{"formula": "LaCoAl2", "sg": "Cmcm", "xc": "DFT (PBEsol)", "volume [Å³/atom]": 18.3}
{"formula": "Cu2CdGeTeSe3", "sg": "Cm, monoclinic", "xc": "r²SCAN+rVV10", "density [g/cm³]": 5.84, "energy above competing phases [meV/atom]": 18, "cohesive energy [eV/atom]": 3.36}
{"formula": "YAP (YAlO3)", "case": "(112) surface plane", "xc": "r2SCAN meta-GGA", "surface energy [J/m2]": 1.66}
{"formula": "BaMn4FeGeAs2", "sg": "P4/mmm, tetragonal", "xc": "r2SCAN meta-GGA", "energy of formation [eV/atom]": -0.53}
{"formula": "bismuth indium tin telluride BiInSn6Te8", "sg": "Pm, monoclinic", "xc": "r2SCAN meta-GGA", "shear modulus [GPa]": 19, "Young's modulus [GPa]": 46}
{"formula": "scandium germanide Sc4Ge3", "sg": "I-43d, cubic", "xc": "r²SCAN+rVV10", "calculated band gap [eV]": 0.00}
{"formula": "SnGeO2F4", "sg": "P-1", "xc": "HSE06 hybrid DFT", "calculated band gap [eV]": 4.77}
{"formula": "LiBiIn4Al4F30", "sg": "P-1, triclinic", "case": "(11-1) surface plane", "xc": "HSE06, as a correction to r²SCAN+rVV10", "remark": "about 0.4 eV more on a face of like energy", "ionisation energy by HSE06 [eV]": 11.26, "electron affinity by HSE06 [eV]": 7.30}
{"formula": "zirconium tantalum beryllium carbide ZrTa2Be2C4", "sg": "R-3m, rhombohedral", "xc": "r2SCAN meta-GGA", "energy of formation [eV/atom]": -0.61}
{"formula": "Hf2O2SeS", "sg": "P21", "case": "(110) surface", "xc": "r2SCAN meta-GGA", "surface energy [J/m2]": 0.89}
{"formula": "RbCuU2V2O12", "sg": "P21/c, monoclinic", "xc": "r2SCAN meta-GGA", "bulk modulus [GPa]": 41}
{"formula": "copper niobium fluoride CuNbF8", "sg": "P21/c, monoclinic", "xc": "r²SCAN+rVV10", "volume [Å³/atom]": 13.4}
{"formula": "Nd2Ge2O7", "sg": "Fd-3m, cubic", "xc": "r²SCAN+rVV10", "volume [Å³/atom]": 11.8}
{"formula": "tantalum tungsten carbide TaW4C5", "sg": "Amm2, orthorhombic", "xc": "r2SCAN meta-GGA", "shear modulus [GPa]": 258, "Young's modulus [GPa]": 631}
{"formula": "HfSi8N12", "sg": "P21/m, monoclinic", "xc": "r2SCAN meta-GGA", "calculated least direct gap [eV]": 2.29, "calculated band gap with spin-orbit coupling [eV]": 2.30}
{"formula": "Al3SbTe3", "sg": "P-3m1, trigonal", "xc": "r²SCAN+rVV10", "volume [Å³/atom]": 32.8}
{"formula": "lead indium ruthenium oxide Pb3InRu4O14", "sg": "C2, monoclinic", "xc": "r2SCAN meta-GGA", "net moment [μB/atom]": 0.00}
{"formula": "SrLaMgSbO6", "sg": "P21, monoclinic", "xc": "r²SCAN+U, scaled to measurement", "energy of Mn²⁺'s emission from r2SCAN+U [eV]": 1.87}
{"formula": "bixbyite Ga2O3", "xc": "HSE06 hybrid DFT", "energy of formation [eV/atom]": -1.92, "lab value": "Ga2O3 (C2/m): formation enthalpy = -1080 kJ/mol (298 K)"}
{"formula": "SnGeSe2", "sg": "R3m, rhombohedral", "xc": "optB86b-vdW", "energy of formation [eV/atom]": -0.34}
{"formula": "yttrium bismuth thorium telluride YBiThTe2", "sg": "R3m, rhombohedral", "xc": "r²SCAN+D4", "net moment [μB/atom]": 0.00}
{"formula": "intermetallic NiPt2Al3", "sg": "P-3m1, trigonal", "xc": "r2SCAN meta-GGA", "energy of formation [eV/atom]": -0.90}
{"formula": "Na2Ba4Ca3MgB6N12", "sg": "C2/m, monoclinic", "xc": "r²SCAN+U ΔSCF, scaled to measurement", "estimated energy of Ce³⁺'s lowest 4f-5d absorption [eV]": 2.03}
{"formula": "Ga2AlTaSb2O12", "sg": "P2/c, monoclinic", "xc": "r2SCAN meta-GGA", "net moment [μB/atom]": 0.00}
{"formula": "Li2Sr3(O2)4", "sg": "C2/m, monoclinic", "xc": "derived from HSE06, and from the study of self-trapping (r²SCAN, with the carrier's self-interaction removed), with any spin-orbit correction", "calculated band gap, with any spin-orbit shift, less the depth of the self-trapped hole's level [eV]": 1.99}
{"formula": "AlGeTe", "sg": "P-3m1, trigonal", "xc": "the study of doping limits (r²SCAN+rVV10, against HSE06's band edges)", "p-type doping limit above the valence-band top [eV]": -0.59, "n-type doping limit below the conduction-band bottom [eV]": 0.30}
{"formula": "VO2F·H2O", "sg": "P1, triclinic", "xc": "HSE06 hybrid DFT", "calculated band gap [eV]": 3.28}
{"formula": "LiCu2NbS4", "sg": "P31", "xc": "r2SCAN meta-GGA", "density [g/cm³]": 3.32, "energy above competing phases [meV/atom]": 24, "cohesive energy [eV/atom]": 4.34}
{"formula": "Ag8PbMg16CdGa6S32", "sg": "P222, orthorhombic", "xc": "r²SCANh", "net moment [μB/atom]": 0.00}
{"formula": "lithium actinium niobium oxide LiAc2NbO6", "sg": "P21/c, monoclinic", "xc": "G0W0 with spin-orbit coupling", "calculated band gap [eV]": 5.53}
{"formula": "Hf6Ge7Se7", "sg": "Amm2", "xc": "r²SCAN+rVV10", "energy of formation [eV/atom]": -0.96}
{"formula": "Hg3TeSe2", "sg": "C2", "xc": "r²SCAN+D4", "energy of formation [eV/atom]": -0.22}